formula; system; functional; remark; result
amorphous Ga-Zn-O with Ga:Zn = 5:1; "Zn atom (bonded to 5 O; 2.81 Å from the defect) at an O vacancy holding two H (charge +2; as one H on metal and a hydroxyl; the missing O was bonded to 3 Ga; nearest metals Ga at 1.9 Å, Ga at 2.0 Å, Ga at 2.1 Å, Zn at 3.0 Å and Ga at 3.1 Å)"; r²SCAN; "such values missed their lab check; a learned potential made the glass"; "QCC C_Q for Zn-67 -8.3 MHz; EFG asymmetry parameter η 0.87"
amorphous In-Ga-Zn-O (In:Ga:Zn = 2:3:1); "Zn atom (bonded to 4 O; to 5 O without the defect; 2.14 Å from the defect) at an O vacancy (charge +2; the missing O was bonded to 2 Ga and 1 Zn; nearest metals Ga at 2.0 Å, Zn at 2.1 Å, Zn at 2.7 Å, Ga at 3.2 Å and Ga at 3.2 Å)"; r²SCAN; "such values missed their lab check; a learned potential made the glass; includes a lasting rearrangement of the glass"; "QCC C_Q for Zn-67 -12.0 MHz; EFG asymmetry parameter η 0.38"
amorphous In-Zn-O with In:Zn = 1:1; "Zn atom (bonded to 4 O; 3.56 Å from the defect) at an O vacancy (charge +2; the missing O was bonded to 1 In and 2 Zn; nearest metals Zn at 2.0 Å, Zn at 2.1 Å, In at 2.2 Å, Zn at 3.4 Å and Zn at 3.6 Å)"; r²SCAN; "such values missed their lab check; a learned potential made the glass"; "QCC C_Q for Zn-67 -27.0 MHz; EFG asymmetry parameter η 0.69"
amorphous In-Ga-Zn-O (In:Ga:Zn = 3:1:2); "Zn atom (bonded to 5 O; 3.28 Å from the defect) at an O vacancy (charge +2; the missing O was bonded to 2 In and 1 Zn; nearest metals Zn at 2.2 Å, In at 2.6 Å, In at 2.6 Å, Zn at 2.9 Å and In at 3.1 Å)"; r²SCAN; "such values missed their lab check; a learned potential made the glass"; "QCC C_Q for Zn-67 12.0 MHz; EFG asymmetry parameter η 0.45"
amorphous Ga-Zn-O with Ga:Zn = 1:1; Zn atom (bonded to 4 O at 1.94 to 2.11 Å), defect-free, melt-quenched sample 6; r2SCAN with semicore states; "such values missed their lab check; a learned potential made the glass; the sign means little, as η is near 1"; QCC C_Q for Zn-67 -21.8 MHz
amorphous Ga-Zn-O with Ga:Zn = 1:5; Zn atom (bonded to 4 O at 1.93 to 2.02 Å), defect-free, melt-quenched sample 7; LAK on r2SCAN geometries; "such values missed their lab check; a learned potential made the glass; the sign means little, as η is near 1"; QCC C_Q for Zn-67 17.2 MHz
amorphous In-Ga-Zn-O (In:Ga:Zn = 5:1:6); Zn atom (bonded to 4 O at 1.96 to 2.00 Å), defect-free, melt-quenched sample 6; r2SCAN with semicore states; "such values missed their lab check; a learned potential made the glass"; QCC C_Q for Zn-67 16.9 MHz
amorphous Ga-Zn-O with Ga:Zn = 2:1; "Zn atom (bonded to 4 O; 3.82 Å from the defect) at interstitial H (charge -1; as a hydroxyl; nearest metals Ga at 2.3 Å, Zn at 2.4 Å, Ga at 2.5 Å, Ga at 2.5 Å and Zn at 2.7 Å)"; r²SCAN; "such values missed their lab check; a learned potential made the glass; metals trap two of the electrons; includes a lasting rearrangement of the glass"; "QCC C_Q for Zn-67 -4.3 MHz; EFG asymmetry parameter η 0.77"
amorphous In-Ga-Zn-O (In:Ga:Zn = 2:1:3); "Zn atom (with a share of the trapped electrons; neighbours O at 1.91, 2.01 and 2.07 Å; nearest metal In at 2.54 Å; 3.07 Å from the defect) at interstitial H (charge -1; as a hydroxyl; nearest metals Zn at 2.3 Å, Zn at 2.4 Å, Zn at 2.5 Å, Zn at 2.6 Å and In at 2.8 Å)"; r²SCAN; "such values missed their lab check; a learned potential made the glass; metals trap two of the electrons, and in HSE06 such forms are almost never as stable as charge +1; includes a lasting rearrangement of the glass"; "QCC C_Q for Zn-67 -21.4 MHz; EFG asymmetry parameter η 0.18"
amorphous In-Ga-Zn oxide (In:Ga:Zn = 1:3:2); "Zn atom (bonded to 3 O; to 4 O without the defect; 1.77 Å from the defect) at an O vacancy (charge 0; the missing O was bonded to 1 In and 2 Zn; nearest metals Zn at 1.8 Å, In at 1.8 Å, Zn at 1.8 Å, In at 3.4 Å and In at 3.4 Å)"; LAK on r2SCAN geometries; "such values missed their lab check; a learned potential made the glass"; QCC C_Q for Zn-67 -15.3 MHz
amorphous In-Ga-Zn-O (In:Ga:Zn = 4:1:1); "Zn atom (bonded to 5 O; 3.54 Å from the defect) at interstitial H (charge -1; as a hydroxyl; nearest metals In at 2.6 Å, In at 2.7 Å, In at 2.7 Å, In at 2.7 Å and In at 2.7 Å)"; HSE06 on r2SCAN geometries; "such values missed their lab check; a learned potential made the glass; the structure isn't a minimum in HSE06; it may ionize in a larger cell; metals trap two of the electrons, and in HSE06 such forms are almost never as stable as charge +1"; QCC C_Q for Zn-67 -19.5 MHz
amorphous In-Zn-O with In:Zn = 1:2; "Zn atom (bonded to 4 O; to 5 O without the defect; 3.95 Å from the defect) at an O vacancy holding one H (charge -1; as H on metal; the missing O was bonded to 2 In and 2 Zn; nearest metals Zn at 1.9 Å, In at 2.1 Å, Zn at 2.4 Å, In at 2.5 Å and Zn at 2.9 Å)"; HSE06 on r2SCAN geometries; "such values missed their lab check; a learned potential made the glass; it may ionize in a larger cell; metals trap two of the electrons, and in HSE06 such forms are almost never as stable as charge +1; includes a lasting rearrangement of the glass"; QCC C_Q for Zn-67 22.2 MHz
amorphous In-Zn-O with In:Zn = 1:5; Zn atom (bonded to 4 O at 1.97 to 2.00 Å), defect-free, melt-quenched sample 6; r2SCAN with semicore states; "such values missed their lab check; a learned potential made the glass"; QCC C_Q for Zn-67 9.2 MHz
amorphous In-Ga-Zn oxide (In:Ga:Zn = 1:1:2); "Zn atom (bonded to 4 O; 3.80 Å from the defect) at an O vacancy holding one H (charge -1; as H on metal; the missing O was bonded to 2 Ga and 1 Zn; nearest metals Ga at 1.5 Å, Ga at 1.7 Å, Zn at 2.1 Å, Zn at 3.2 Å and Zn at 3.4 Å)"; HSE06 on r2SCAN geometries; "such values missed their lab check; a learned potential made the glass; metals trap two of the electrons, and in HSE06 such forms are almost never as stable as charge +1"; QCC C_Q for Zn-67 -38.1 MHz
amorphous In-Zn-O with In:Zn = 1:3; "Zn atom (neighbours O at 2.00, 2.02 and 2.08 Å; H at 1.62 Å; nearest metal Zn at 2.68 Å; 1.62 Å from the defect) at an O vacancy with one H 3.0 Å away (charge -1; as H on metal; the missing O was bonded to 1 In and 3 Zn; the metals nearest to the vacant site are Zn at 1.4 Å, Zn at 1.5 Å, In at 2.1 Å, Zn at 2.5 Å and Zn at 3.2 Å)"; LAK on r2SCAN geometries; "such values missed their lab check; a learned potential made the glass; it may ionize in a larger cell; metals trap two of the electrons, and in HSE06 such forms are almost never as stable as charge +1"; "QCC C_Q for Zn-67 28.8 MHz; EFG asymmetry parameter η 0.31"
amorphous In-Ga-Zn-O (In:Ga:Zn = 1:3:6); "Zn atom (neighbours O at 1.93, 1.93, 2.07 and 2.09 Å; nearest metal Zn at 2.71 Å; 3.06 Å from the defect) at interstitial H (charge +1; as a hydroxyl; nearest metals Zn at 2.5 Å, Ga at 2.7 Å, In at 2.8 Å, Zn at 3.0 Å and Zn at 3.1 Å)"; r²SCAN; "such values missed their lab check; a learned potential made the glass"; "QCC C_Q for Zn-67 35.8 MHz; EFG asymmetry parameter η 0.81"
amorphous In-Zn oxide (In:Zn = 2:1); Zn atom (bonded to 5 O at 1.95 to 2.32 Å), defect-free, quenched sample 7; r2SCAN with semicore states; "such values missed their lab check; a learned potential made the glass"; QCC C_Q for Zn-67 -9.6 MHz
amorphous In-Ga-Zn-O (In:Ga:Zn = 1:2:1); "Zn atom (bonded to 4 O; 2.90 Å from the defect) at interstitial H (charge -1; as H on metal; nearest metals Ga at 1.6 Å, Zn at 2.6 Å, Ga at 2.8 Å, Zn at 2.9 Å and In at 3.0 Å)"; HSE06 on r2SCAN geometries; "such values missed their lab check; a learned potential made the glass; usually not the lowest form at this charge; includes a lasting rearrangement of the glass"; QCC C_Q for Zn-67 12.3 MHz
amorphous Ga-Zn oxide (Ga:Zn = 1:2); "Zn atom (bonded to 4 O; 3.47 Å from the defect) at an O vacancy holding one H (charge +1; as H on metal; the missing O was bonded to 1 Ga and 3 Zn; nearest metals Ga at 1.8 Å, Zn at 2.0 Å, Zn at 2.3 Å, Zn at 3.1 Å and Ga at 3.4 Å)"; LAK on r2SCAN geometries; "such values missed their lab check; a learned potential made the glass; includes a lasting rearrangement of the glass"; QCC C_Q for Zn-67 25.4 MHz
amorphous In-Ga-Zn oxide (In:Ga:Zn = 2:1:2); "Zn atom (bonded to 4 O and 1 H; to 4 O without the defect; 2.05 Å from the defect) at interstitial H (charge -1; as H on metal; nearest metals Zn at 1.7 Å, Ga at 2.0 Å, Zn at 2.0 Å, Ga at 3.1 Å and Zn at 3.2 Å)"; r²SCAN; "such values missed their lab check; a learned potential made the glass; usually not the lowest form at this charge"; "QCC C_Q for Zn-67 18.8 MHz; EFG asymmetry parameter η 0.36"
amorphous In-Ga-Zn-O (In:Ga:Zn = 1:1:4); "Zn atom (bonded to 4 O; 3.05 Å from the defect) at an O vacancy with one H 3.8 Å away (charge -1; as H on metal; the missing O was bonded to 1 In, 1 Ga and 2 Zn; the metals nearest to the vacant site are Zn at 1.6 Å, In at 1.6 Å, Zn at 2.1 Å, Zn at 2.4 Å and Ga at 2.9 Å)"; HSE06 on r2SCAN geometries; "such values missed their lab check; a learned potential made the glass; it may ionize in a larger cell; metals trap two of the electrons, and in HSE06 such forms are almost never as stable as charge +1"; QCC C_Q for Zn-67 14.4 MHz
amorphous In-Ga-Zn-O (In:Ga:Zn = 5:1:3); "Zn atom (bonded to 4 O; 3.86 Å from the defect) at interstitial H (charge +1; as a hydroxyl; nearest metals Zn at 2.4 Å, Ga at 2.4 Å, In at 2.4 Å, In at 2.5 Å and Zn at 2.6 Å)"; r²SCAN; "such values missed their lab check; a learned potential made the glass; the sign means little, as η is near 1"; "QCC C_Q for Zn-67 -21.3 MHz; EFG asymmetry parameter η 0.92"